Pt4Al3In3 (Cm, No. 8) by HSE06 → ΔEf -0.88 eV atom⁻¹
Cd2Zn3S2Se3 (Imm2, No. 44) by PBEsol → ΔEf -0.66 eV atom⁻¹
TiGeTe6 (C2/m, No. 12) by r2SCAN+D3(BJ) → ΔEf -0.34 eV atom⁻¹
Ca6MoWO12 (R-3) by r2SCAN → ΔEf -3.03 eV atom⁻¹
Pd9NiSn2 (P4/mmm, No. 123) by r2SCAN (remark: not the ground state; doubtful) → ΔEf -0.29 eV atom⁻¹
RuPd3Si4 (Pm, No. 6) by PBEsol → ΔEf -0.66 eV atom⁻¹
cubic cobalt diselenide by r2SCAN → ΔEf -0.27 eV atom⁻¹ [measured: formation enthalpy -105.5 kJ/mol (298.15 K, selected mean of calorimetric and electrochemical cell values)]
Pd12TeSeS2 (Imm2, No. 44) by HSE06 → ΔEf -0.36 eV atom⁻¹
PtTe5 (P2/m, No. 10) by SevenNet-l3i5 (machine-learned potential) → ΔEf -0.19 eV atom⁻¹
CuAu3Li16 (I4/m, No. 87) by PBEsol → ΔEf -0.22 eV atom⁻¹
Cu2HfS2Se (C2/m, No. 12) by WC (remark: doubtful: it includes the strain energy of another functional's geometry) → ΔEf -0.84 eV atom⁻¹
Sr3InAlSi2 (Imm2, No. 44) by PBEsol → ΔEf -0.43 eV atom⁻¹